Simulation summary

Compound	Symmetry	Case	Functional	Remark	Overall reaction energy per atom removed [eV]
crystalline MnCl2	R-3m	etch reaction MnCl2(s) + CH3COOH(g) → MnCl(CH3COO)(g) + HCl(g)	r²SCAN+rVV10	-	2.45
surface-fluorinated monoclinic HfO2(-111) (F coverage: 18.3 atoms/nm²)	-	reaction Hf* + 4 F* + 3 H2O(g) → Hf vacancy + HfF(OH)3(g) + 3 HF(g) at a top Hf atom (originally bonded to 6 F; already out on the surface, 6.3 Å from its lattice site), surface: rebuilt, cell area: 1.31 nm²	RPBE//r²SCAN+rVV10	r2SCAN+rVV10 missed its lab check on which materials etch; the surface has many rebuilt forms, and lower ones may exist; the surface is metastable, as it has a lower form	2.62
MgF2(110)	-	reaction Mg* + 2 F* + H2O(g) → Mg vacancy + MgF(OH)(g) + HF(g) at a top Mg atom (originally bonded to 5 F), 1.58 nm² cell	RPBE//r²SCAN+rVV10	r2SCAN+rVV10 missed its lab check on which materials etch	5.07
(111) facet of BaF2	-	reaction Ba* + 2 F* + 2 Al(CH3)3(g) → Ba vacancy + Ba(CH3)2(g) + 2 AlF(CH3)2(g) at a top Ba atom (originally bonded to 7 F), 1.48 nm² slab cell	rev-vdW-DF2//r²SCAN+rVV10	r2SCAN+rVV10 missed its lab check on which materials etch	6.98
fluorinated rutile SnO2(110) slab with 9.3 surface F per nm²	-	reaction Sn* + 4 F* + CH3CN(g) → Sn vacancy + SnF4(CH3CN)(g) at a top Sn atom (originally bonded to 5 O and 1 F), 1.29 nm² slab cell	HSE06-D3(BJ)//r²SCAN+rVV10	not checked against measurements; sensitive to the slab's thickness	4.96
GaF3(01-12) at its fivefold site	-	reaction Ga* + 3 F* + DME(g) → Ga vacancy + GaF3(DME)(g) (DME = 1,2-dimethoxyethane) at a top Ga atom (originally bonded to 5 F), 2.01 nm² slab cell	ωB97M-V//r²SCAN+rVV10	not checked against measurements	3.02
crystalline ScF3	Pm-3m	etch reaction ScF3(s) + 3 CF3COOH(g) → Sc(CF3COO)3(g) + 3 HF(g)	RPBE//r²SCAN+rVV10	only r2SCAN+rVV10 has a lab check's verdict	2.70
amorphous AlF3	-	reaction Al* + 3 F* + 2 NH3(g) → Al vacancy + AlF3(NH3)2(g) at a top Al atom (originally bonded to 5 F), 1.39 nm² cell	RPBE//r²SCAN+rVV10	not checked against measurements; one site of one small amorphous model	0.32